Simulation summary

C7H3N4I [P21]
functional: hybrid DFT (HSE06)
calculated band gap: 3.4 eV

Sb3PoO9 [Cmcm]
functional: DFT (r2SCAN)
ΔE_hull: 49 meV/atom
cohesion energy: 4.04 eV atom⁻¹
density ρ: 7.02 g/cm3
formation enthalpy with spin-orbit coupling: -1.292 eV atom⁻¹

stillwellite-type calcium borophosphate
functional: DFT (r2SCAN)
electron effective mass in the ab plane: 0.57 m_0
electron effective mass along c: 0.49 m_0

PuFeLiO6 [P42nm]
functional: r2SCAN+U
ΔE_hull: 184 meV/atom
density ρ: 6.50 g/cm3